Computed values

According to HSE06 on r2SCAN geometries, an In atom (bonded to 5 O; 2.86 Å from the defect) at an O vacancy holding two H (charge +2; as one H on metal and a hydroxyl; the missing O was bonded to 2 In and 2 Ga; nearest metals Ga at 1.9 Å, In at 2.2 Å, In at 2.3 Å, Ga at 3.3 Å and Ga at 3.5 Å) in a-In-Ga-O (cation ratio In:Ga = 2:1) (remark: such values missed their lab check, which had only other elements; a learned potential made the glass) has a quadrupole coupling C_Q of ¹¹⁵In of -169 MHz.
At the LAK on r2SCAN geometries level, an In atom (bonded to 5 O; 3.83 Å from the defect) at an O vacancy holding one H (charge +1; as H on metal; the missing O was bonded to 3 In; nearest metals In at 1.7 Å, In at 2.0 Å, In at 3.3 Å, Zn at 3.5 Å and In at 3.6 Å) in amorphous In-Zn oxide (In:Zn = 2:1) (remark: such values missed their lab check, which had only other elements; a learned potential made the glass; includes a lasting rearrangement of the glass) shows a quadrupole coupling C_Q of ¹¹⁵In of -68 MHz.
At the LAK on r2SCAN geometries level, an In atom (bonded to 5 O; 2.95 Å from the defect) at interstitial H (charge -1; as a hydroxyl; nearest metals Zn at 2.5 Å, Zn at 2.5 Å, In at 2.6 Å, In at 2.9 Å and In at 3.1 Å) in a-In-Zn-O (cation ratio In:Zn = 1:1) (remark: such values missed their lab check, which had only other elements; a learned potential made the glass; it may ionize in a larger cell; metals trap two of the electrons, and in HSE06 such forms are almost never as stable as charge +1; includes a lasting rearrangement of the glass) shows a quadrupole coupling C_Q of ¹¹⁵In of 281 MHz.
According to LAK on r2SCAN geometries, an In atom (bonded to 5 O; 3.30 Å from the defect) at interstitial H (charge -1; as H on metal; nearest metals In at 1.9 Å, In at 2.0 Å, In at 2.8 Å, In at 3.0 Å and In at 3.3 Å) in amorphous In2O3 (remark: such values missed their lab check, which had only other elements; a learned potential made the glass; usually not the lowest form at this charge) has a quadrupole coupling C_Q of ¹¹⁵In of 200 MHz.
At the DFT (r2SCAN) level, an In atom (bonded to 5 O; 2.69 Å from the defect) at interstitial H (charge +1; as a hydroxyl; nearest metals Zn at 2.3 Å, Zn at 2.3 Å, In at 2.5 Å, In at 2.6 Å and In at 2.7 Å) in amorphous In-Zn oxide (In:Zn = 5:1) (remark: such values missed their lab check, which had only other elements; a learned potential made the glass) shows a quadrupole coupling C_Q of ¹¹⁵In of -161 MHz and a field-gradient asymmetry η of 0.77.
At the LAK on r2SCAN geometries level, an In atom (bonded to 6 O at 2.12 to 2.34 Å) in a-InGaZnO (In:Ga:Zn = 1:4:1) (quenched structure 6, no defects) (remark: such values missed their lab check, which had only other elements; a learned potential made the glass; the sign means little, as η is near 1) shows a quadrupole coupling C_Q of ¹¹⁵In of -107 MHz.
At the r2SCAN with semicore states level, an In atom (bonded to 6 O at 2.12 to 2.52 Å) in a-In-Ga-O (cation ratio In:Ga = 3:1) (quenched structure 8, no defects) (remark: such values missed their lab check, which had only other elements; a learned potential made the glass) shows a quadrupole coupling C_Q of ¹¹⁵In of 288 MHz.
At the LAK on r2SCAN geometries level, an In atom (bonded to 5 O; 3.39 Å from the defect) at an O vacancy (charge +2; the missing O was bonded to 1 In and 3 Zn; nearest metals Zn at 1.8 Å, In at 2.5 Å, Zn at 2.5 Å, Zn at 2.6 Å and In at 3.3 Å) in a-In-Zn-O (cation ratio In:Zn = 1:2) (remark: such values missed their lab check, which had only other elements; a learned potential made the glass; includes a lasting rearrangement of the glass) shows a quadrupole coupling C_Q of ¹¹⁵In of 240 MHz.
At the DFT (r2SCAN) level, an In atom (bonded to 6 O; to 5 O without the defect; 2.67 Å from the defect) at an O vacancy (charge 0; the missing O was bonded to 2 In and 1 Ga; nearest metals Ga at 1.6 Å, In at 1.7 Å, In at 2.7 Å, In at 2.9 Å and Ga at 3.4 Å) in amorphous In-Ga oxide (In:Ga = 1:2) (remark: such values missed their lab check, which had only other elements; a learned potential made the glass) shows a quadrupole coupling C_Q of ¹¹⁵In of -316 MHz and a field-gradient asymmetry η of 0.39.
At the DFT (r2SCAN) level, an In atom (bonded to 4 O; to 5 O without the defect; 3.27 Å from the defect) at an O vacancy holding two H (charge +2; as one H on metal and a hydroxyl; the missing O was bonded to 2 In and 1 Ga; nearest metals In at 2.0 Å, In at 2.1 Å, Ga at 2.8 Å, Ga at 3.0 Å and Ga at 3.4 Å) in a-InGaZnO (In:Ga:Zn = 3:2:1) (remark: such values missed their lab check, which had only other elements; a learned potential made the glass) shows a quadrupole coupling C_Q of ¹¹⁵In of -297 MHz and a field-gradient asymmetry η of 0.36.
At the LAK on r2SCAN geometries level, an In atom (bonded to 6 O; 2.66 Å from the defect) at an O vacancy holding one H (charge -1; as H on metal; the missing O was bonded to 1 In and 3 Zn; nearest metals Zn at 1.3 Å, In at 2.0 Å, Zn at 2.1 Å, Zn at 2.3 Å and Zn at 3.1 Å) in a-In-Zn-O (cation ratio In:Zn = 1:3) (remark: such values missed their lab check, which had only other elements; a learned potential made the glass; it may ionize in a larger cell; metals trap two of the electrons, and in HSE06 such forms are almost never as stable as charge +1) shows a quadrupole coupling C_Q of ¹¹⁵In of -246 MHz.
According to DFT (r2SCAN), an In atom (with a share of the trapped electrons; neighbours O at 2.17, 2.20 and 2.29 Å; nearest metal In at 2.92 Å; 4.08 Å from the defect) at an O vacancy holding one H (charge -1; as H on metal; the missing O was bonded to 2 In and 2 Ga; nearest metals Ga at 1.8 Å, In at 2.4 Å, Ga at 2.5 Å, In at 3.1 Å and In at 3.3 Å) in a-InGaZnO (In:Ga:Zn = 2:3:1) (remark: such values missed their lab check, which had only other elements; a learned potential made the glass; it may ionize in a larger cell; metals trap two of the electrons, and in HSE06 such forms are almost never as stable as charge +1) has a quadrupole coupling C_Q of ¹¹⁵In of -314 MHz and a field-gradient asymmetry η of 0.57.